Computed values

rhombohedral As2Te3 was studied in r2SCAN+D4, where its interlayer sliding barrier equals 2.09 meV Å⁻² and its energy barrier for interlayer sliding at the more resistant gap if two exist equals 2.09 meV Å⁻².

Within vdW-DF-cx, rhombohedral Tl2S (R3m) is found to have an interlayer sliding barrier of 1.93 meV Å⁻² and an energy barrier for interlayer sliding at the more resistant gap if two exist of 1.93 meV Å⁻².

Within r2SCAN+rVV10, trigonal Sb2Te3 (P-3c1) is found to have an interlayer sliding barrier of 1.01 meV Å⁻².

Ra5Hg3Sb (Cmmm) was studied in r2SCAN+D4, where its interlayer sliding barrier equals 6.28 meV Å⁻² and its energy barrier for interlayer sliding at the more resistant gap if two exist equals 6.28 meV Å⁻².

hexagonal ZrTe2 (P6_3mc) was studied in r2SCAN+rVV10, where its interlayer sliding barrier equals 1.39 meV Å⁻² and its energy barrier for interlayer sliding at the more resistant gap if two exist equals 1.39 meV Å⁻².

rhombohedral AlCoGe2Te6 (R3) was studied in r2SCAN+rVV10, where its interlayer sliding barrier equals 1.62 meV Å⁻².

monoclinic Ge2AsS2 (C2/m) was studied in vdW-DF-cx, where its interlayer sliding barrier equals 24.63 meV Å⁻² and its energy barrier for interlayer sliding at the more resistant gap if two exist equals 24.63 meV Å⁻².

Nb2PdS6 (C2/m) was studied in r2SCAN+rVV10, where its interlayer sliding barrier equals 5.28 meV Å⁻² and its energy barrier for interlayer sliding at the more resistant gap if two exist equals 5.28 meV Å⁻².

Within r2SCAN+D4, Hf2GeTe2 (P-3c1) is found to have an interlayer sliding barrier of 0.21 meV Å⁻² and an energy barrier for interlayer sliding at the more resistant gap if two exist of 0.21 meV Å⁻².

Within r2SCAN+rVV10, hexagonal ScAsO3 (P6_322) is found to have an interlayer sliding barrier of 2.40 meV Å⁻² and an energy barrier for interlayer sliding at the more resistant gap if two exist of 2.40 meV Å⁻².

orthorhombic GeSe (Cmcm) was studied in r2SCAN+D4, where its interlayer sliding barrier equals 5.41 meV Å⁻².

Within r2SCAN+D4, rhombohedral YNHCl (R-3m) is found to have an interlayer sliding barrier of 1.09 meV Å⁻² and an energy barrier for interlayer sliding at the more resistant gap if two exist of 1.09 meV Å⁻².